With transition-state theory on HSE06-D3(BJ)//r2SCAN+rVV10 with a CCSD(T) cluster correction, we obtain for the etch step (*O)2SiF2 + HF(g) → (*O)SiF3 + *OH (HF breaking the Si-O back bond, with a neighbouring group of the surface as the proton's relay; once the site has reacted with 1 HF) on α-SiO₂ (cristobalite) (101) functionalized with 4.9 NH₂ groups per nm² (1.63 nm² surface cell) (remark: r2SCAN+rVV10 missed its lab check on barriers; the surface is metastable, as it has a lower form) a log₁₀ of the barrier-crossing rate (s⁻¹ per free site) from the gas phase at 25 °C and 1 Torr of -3.3, a log₁₀ of the barrier-crossing rate (s⁻¹ per free site) from the gas phase at 250 °C and 1 Torr of -1.1, a log₁₀ of the barrier-crossing rate (s⁻¹ per free site) from the gas phase at 600 °C and 1 Torr of 0.0, a log10 of the rate constant in s⁻¹ for reaction from the adsorbed state at 25 °C of -1.5, a log10 of the rate constant in s⁻¹ for reaction from the adsorbed state at 250 °C of 4.1 and a log10 of the rate constant in s⁻¹ for reaction from the adsorbed state at 600 °C of 7.1.

Calculations on an O atom (bonded to 2 In, 1 Ga and 1 Zn; 2.73 Å from the defect) at an O vacancy holding one H (charge +1; as H on metal; the missing O was bonded to 2 In and 2 Zn; nearest metals Zn at 2.0 Å, In at 2.1 Å, In at 2.4 Å, Zn at 2.5 Å and Zn at 3.5 Å) in amorphous In-Ga-Zn oxide (In:Ga:Zn = 2:1:3) with DFT-r2SCAN (remark: not checked against measurements; a learned potential made the glass; without the cell's charged background, about 0.2 eV higher per unit of positive charge; with the core hole its sign may differ) yield an initial-state O 1s core-level binding energy shift relative to the O average in the defect-free film of 0.35 eV and an O 1s BE shift (initial state only, same atom, defective minus pristine) of 0.36 eV.

With r2SCAN on HSE06 geometries, we obtain for a substitutional La impurity at the Hf site next to a substitutional Ta impurity at the Hf site in HfO₂ (space group Pca2₁) (charge +1, spin 1/2, about C1 symmetry, nucleus: Hf with 7 O at 2.02 to 2.24 Å, 2.09 Å from the atom with the most spin) (remark: a lower, rearranged state exists; the electron may be partly the host's own) an atomic spin population (Voronoi partitioning) of -0.011 electrons.

Calculations on Sn_i in amorphous Zr₂Al₂O₇ (averaged over the lowest-energy site in each cell) with DD-PBE0 on r2SCAN geometries (remark: not checked against measurements; a learned potential made the glass) yield a (4+/2+) level relative to the valence band maximum of 3.23 eV.

With DFT-PBEsol, we obtain for Mo randomly substituted for Ti in TiSi₂ (space group Fddd) (c = 2.9/100 per lattice site, or 9% relative to Ti sites only) a root mean square deviation (RMSD) of atomic positions from the lattice sites of 0.02 Å and a peak principal strain w.r.t. the perfect crystal of equal volume, any cell, error up to 2 percentage points of 0.2 %.

With r2SCAN molecular dynamics, we obtain for the recoil ejection of F from the surface of F-modified a-InGaZnO₄ (O → 2 F, 0.9 per nm²), initially bare (kick along the outward normal to the F atom, which has 1 F-In and 1 F-Ga bonds to the surface and is outermost, 1.16 nm² cell at 0 K) (remark: not checked against measurements; a learned potential made the glass) an estimated outward kinetic energy of the ejected F atom after a recoil of 6.613 eV of 0.31 eV and an estimated outward kinetic energy of the ejected F atom after a recoil of 8.398 eV of 2.19 eV.

With binary-encounter-Bethe (BEB) theory on Hartree-Fock orbitals with an ωB97M-V threshold, we obtain for gaseous Ti(NEt2)4 (name: tetrakis(diethylamido)titanium) (remark: not checked against measurements) a Maxwellian electron-impact ionization rate coefficient at Te = 2 eV of 1.9e-15 m³/s, a Maxwellian electron-impact ionization rate coefficient at Te = 3 eV of 1.2e-14 m³/s, a Maxwellian electron-impact ionization rate coefficient at Te = 5 eV of 7.1e-14 m³/s and a Maxwellian electron-impact ionization rate coefficient at Te = 10 eV of 3.7e-13 m³/s.

With r2SCAN+rVV10, we obtain for tetragonal (P42/nmc) ZrO2 with Zn on 6.25% of the cation sites and W on 6.25% of the cation sites (stress-free, one quasi-random Zr28Zn2W2O64 cell) a mean net Bader charge of Zn of 1.40 e, a mean net Bader charge of Zr of 2.69 e, a mean net Bader charge of W of 3.14 e and a mean net Bader charge of O of -1.32 e.

With binary-encounter-Bethe (BEB) theory on G0W0 levels//ωB97X-D3(BJ), we obtain for gaseous Nb(NMe2)5 (name: pentakis(dimethylamido)niobium) (remark: not checked against measurements) a Maxwellian electron-impact ionization rate coefficient at Te = 2 eV of 2.6e-15 m³/s, a Maxwellian electron-impact ionization rate coefficient at Te = 3 eV of 1.6e-14 m³/s, a Maxwellian electron-impact ionization rate coefficient at Te = 5 eV of 8.3e-14 m³/s and a Maxwellian electron-impact ionization rate coefficient at Te = 10 eV of 3.9e-13 m³/s.

With harmonic transition-state theory on rev-vdW-DF2, we obtain for the elementary step CH₃CH₂I* → CH₂CH₂I* + H* on CH₂CHCH₂-covered Ir(111) with 2.9 preadsorbed CH₂CHCH₂ per nm² (surface cell area 1.03 nm²) (remark: this method missed its lab check on clean surfaces' barriers; the layer rearranges into a higher form than its reference, and a lower one may exist; any barrier to entering the layer is left out; further bonds break past the saddle) a log10 of the reactive sticking coefficient at 300 °C, neglecting site blocking by the layer of 0.0.

Calculations on the reaction Al(CH₃CH(CH₂)CH₃)3* → Al(CH₃CH(CH₂)CH₃)2* + CH₃CH(CH₂)CH₃* on Al/Sc-terminated Al₃Sc(111) precovered with 6.9 Br per nm² (surface cell area 2.03 nm²) with rev-vdW-DF2 (remark: this method missed its lab check on clean surfaces' barriers) yield a forward activation barrier from the adsorbed reactant of 1.10 eV and an Ea,app (from the gas-phase reactant) of 0.32 eV.

Calculations on near-interfacial C_i defect in an a-Al₂O₃/a-InGaZn₄O₇ stack (1.8 Å from interface 1 on the a-InGaZn₄O₇ side, q = +4: 3 O neighbours, q = 0: 1 O + 2 Zn neighbours) with TASK (remark: one site in one model; not converged with the cell's size; its depth differs with its charge; the same calculation in HSE06 missed its lab check) yield an effective correlation energy U for defect charge q = +3 of -2.20 eV, an effective correlation energy U for defect charge q = +2 of 2.67 eV and an effective correlation energy U for defect charge q = +1 of -0.70 eV.